Simulation summary

## Pt2AuB2 [I4/mmm, #139]
r²SCAN results
formation energy: -0.16 eV per atom

## Sc6IrAg5 [Immm, #71]
r²SCAN results
formation energy: -0.42 eV per atom

## AgCoSe2 [R-3m, #166]
r²SCAN results
formation energy: -0.24 eV per atom

## Hf3Fe2Ag [P4/mmm, #123]
r²SCAN results
formation energy: -0.09 eV per atom

## Rb3ZnF6 [I4/m, #87]
r²SCAN results
formation energy: -2.60 eV per atom

## Na2PaI8 [C2/m, #12]
r2SCAN+rVV10 results
formation energy: -1.02 eV per atom

## K2PdHgH6 [Fm-3m, #225]
r²SCAN results
formation energy: -0.23 eV per atom

## Ni2Cu3In [P6/mmm, #191]
r²SCAN results
formation energy: 0.02 eV per atom

## Y3Cu3Si [C2/m, #12]
r²SCAN results
formation energy: -0.41 eV per atom

## La5Ni2Ge [I4/mcm, #140]
r²SCAN results
formation energy: -0.41 eV per atom

## Fe3Co [Cmmm, #65]
r²SCAN results
formation energy: -0.08 eV per atom

## Y2WCoSi2C [Cm, #8]
r²SCAN results
formation energy: -0.58 eV per atom

## K2HgReCl8 [P2/m, #10]
r2SCAN+rVV10 results
formation energy: -1.36 eV per atom

## Ti3ZnAl2 [Cmmm, #65]
r²SCAN results
formation energy: -0.39 eV per atom

## Tl4HgPu3O12 [C2/m, #12]
r2SCAN+U results
formation energy: -1.86 eV per atom

## MnFe4Pt15 [P4/mmm]
r²SCAN results
formation energy: -0.34 eV per atom